When N bound to the Ti vacancy in titanium disilicide (Fddd) (N next to 2 Si, including the vacancy's formation, N taken from N2 gas, removed Ti referred to the pure element) is calculated with r²SCAN+rVV10 on rescaled r²SCAN geometries (remark: not checked against measurements), the energy of solution ΔE$_{sol}$ (ZPE not included) is 4.03 eV and the dissolution energy with r2SCAN zero-point correction is 4.05 eV.

When an In atom (bonded to 6 O; 3.25 Å from the defect) at interstitial H (charge +1; as a hydroxyl; nearest metals In at 2.6 Å, In at 2.6 Å, In at 2.9 Å, In at 3.0 Å and In at 3.2 Å) in amorphous In2O3 is calculated with HSE06 on r²SCAN geometries (remark: such values missed their lab check, which had only other elements; a learned potential made the glass), the C_Q (e²qQ/h) of ¹¹⁵In is 270 MHz.

We ran transition-state theory on HSE06-D3(BJ)//r²SCAN+rVV10 on the reaction O-H* + RuCp2 → O-Ru(C5H5)* + CpH (RuCp2 = bis(cyclopentadienyl)ruthenium) at a full inhibitor layer of acetic acid (bound by AcOH + OH* → C2H3O2* + H2O; 3.4 per nm²) on amorphous SiO2 with 4.1 OH per nm² (1.45 nm² cell, gas at 10 Pa) (remark: not checked against measurements; an unconfirmed saddle; one patch of a glass that a learned potential made; the slab has a lower form; with estimated vibrations) and found that its Arrhenius parameter E$_a$ for the rate constant from the adsorbed state at 250 °C is 3.52 eV, its log10 k$_{fwd}$ (k$_{fwd}$ in s⁻¹, adsorbed reactant) at 250 °C is -22.3, its log10 of the reverse rate constant in s⁻¹ at 250 °C is 5.3 and its log10 of the reaction probability at 250 °C is -33.0.

We ran RPBE//rev-vdW-DF2 on the reaction Rh(acac)(cod)(g) + 53/4 O2(g) → Rh(s) + 13 CO2(g) + 7 H2(g) + 5/2 H2O(g) (acac: acetylacetonate, cod: 1,5-cyclooctadiene) (remark: this method missed its lab check, putting depositions too far uphill) and found that its electronic reaction energy ΔE$_r$ is -51.98 eV, its thermodynamic driving force as ΔG of reaction at 200 °C, each gas at 1 bar is -57.86 eV, its thermodynamic driving force as ΔG of reaction at 300 °C, each gas at 1 bar is -58.87 eV and its thermodynamic driving force as ΔG of reaction at 400 °C, each gas at 1 bar is -59.91 eV.